Calculated properties

compound, system, method, remark, result
TaF2 on Si-terminated TaSi2(10-12), -, rev-vdW-DF2, -, net QTAIM charge on the adsorbate 0.44 e; ΔΦ upon adsorption (1 adsorbate per 1.53 nm²) 0.30 eV; upper end of the adsorbate's harmonic vibrational spectrum 606 cm-1
BuNH2 adsorbed on amorphous Al2O3 with 7.2 OH per nm², "molecular adsorption, coverage 0.90 nm⁻²", r2SCAN+rVV10, "one small patch, and a learned potential made the glass; the surface is metastable, as it has a lower form", net atoms-in-molecules (Bader) charge on the adsorbate 0.03 e; adsorbate-induced shift of the vacuum level -0.74 eV
CuOCp adsorbed on Cu(111), -, rev-vdW-DF2, -, net QTAIM charge on the adsorbate -0.84 e; ΔΦ upon adsorption (1 adsorbate per 0.9 nm²) -0.70 eV; upper end of the adsorbate's harmonic vibrational spectrum 3127 cm-1
SiClF2(ads) on NiSi(111) with Ni/Si termination, -, rev-vdW-DF2, -, net QTAIM charge on the adsorbate -0.29 e; ΔΦ upon adsorption (1 adsorbate per 1.16 nm²) 0.43 eV; upper end of the adsorbate's harmonic vibrational spectrum 886 cm-1
Ir(CH2CHCH2)(CH2CCH2) on Ir(211), -, rev-vdW-DF2, -, net QTAIM charge on the adsorbate -0.23 e; ΔΦ upon adsorption (1 adsorbate per 1.09 nm²) -0.96 eV; upper end of the adsorbate's harmonic vibrational spectrum 3078 cm-1
COH on Mo(110), -, rev-vdW-DF2, -, net QTAIM charge on the adsorbate -0.82 e; ΔΦ upon adsorption (1 adsorbate per 1.12 nm²) -0.10 eV; upper end of the adsorbate's harmonic vibrational spectrum 3542 cm-1
MoCl5_ad on the Si termination of tetragonal MoSi2(112) already bearing Mo adatoms at an areal density of 19.4 nm⁻², periodic surface cell of 1.24 square nanometres, rev-vdW-DF2, the surface itself rearranges; the layer rearranges into a lower form than its reference; an adsorbed state may be short-lived; it may split as it lands, net QTAIM charge on the adsorbate -1.94 e; work function shift upon adsorption 0.95 eV; upper end of the adsorbate's harmonic vibrational spectrum 350 cm-1
"adsorbed AlCl on NiAl(110) (mixed Al/Ni termination, O precoverage 10.7 nm⁻²)", periodic surface cell of 0.94 square nanometres, rev-vdW-DF2, -, net QTAIM charge on the adsorbate 1.70 e; work function shift upon adsorption 0.45 eV; upper end of the adsorbate's harmonic vibrational spectrum 566 cm-1
ClF3 adsorbed on bare bixbyite-structured In2O3(111), "molecular adsorption, coverage 0.56 nm⁻²", r2SCAN+rVV10, "partly dissociated, with a bond stretched by over 18%; at best metastable, as a reacted form is lower in r2SCAN+rVV10", net atoms-in-molecules (Bader) charge on the adsorbate -0.42 e; adsorbate-induced shift of the vacuum level 0.54 eV
OOH on Ru(0001), -, rev-vdW-DF2, "a bond is so stretched that an adsorbate may be little more than its pieces; some starts fell apart, so it may be short-lived", net QTAIM charge on the adsorbate -0.75 e; ΔΦ upon adsorption (1 adsorbate per 1.02 nm²) 0.17 eV; upper end of the adsorbate's harmonic vibrational spectrum 3612 cm-1
imidazole adsorbed on β-Si3N4(0001) with 6.0 F and 6.0 NH per nm², "molecular adsorption, coverage 0.67 nm⁻²", r2SCAN+rVV10, -, net atoms-in-molecules (Bader) charge on the adsorbate 0.05 e; adsorbate-induced shift of the vacuum level -0.65 eV
Ru(CH3C(O)CC(CH3)O)(acac)2 adsorbed on Ru/Si-terminated CsCl-type RuSi(110), acac: acetylacetonate, rev-vdW-DF2, -, net QTAIM charge on the adsorbate -1.48 e; ΔΦ upon adsorption (1 adsorbate per 1.7 nm²) -1.66 eV; upper end of the adsorbate's harmonic vibrational spectrum 3105 cm-1
NH3 adsorbed on bare Rh(111), "coverage 1.01 per nm², intact", r2SCAN+rVV10, -, net atoms-in-molecules (Bader) charge on the adsorbate 0.18 e; Δφ upon adsorption -0.95 eV
Mo(C6H6)2(NH3)/β-Mo2N(001) (mixed Mo/N termination), -, rev-vdW-DF2, -, net QTAIM charge on the adsorbate -1.24 e; ΔΦ upon adsorption (1 adsorbate per 1.62 nm²) -0.96 eV; upper end of the adsorbate's harmonic vibrational spectrum 3426 cm-1
"PH3 adsorbed on bare CoSi2(111), ending in a Si-Co-Si trilayer", "coverage 0.91 per nm², intact", r2SCAN+rVV10, -, net atoms-in-molecules (Bader) charge on the adsorbate 0.13 e; Δφ upon adsorption -0.58 eV
"SiH3(NMe2) adsorbed on bare Si0.5Ge0.5(100), with buckled dimers (p(2×2))", "molecular adsorption, coverage 0.82 nm⁻²", r2SCAN+rVV10, "one random arrangement of the alloy; at best metastable, as a reacted form is lower in r2SCAN+rVV10", net atoms-in-molecules (Bader) charge on the adsorbate -0.12 e; adsorbate-induced shift of the vacuum level -0.97 eV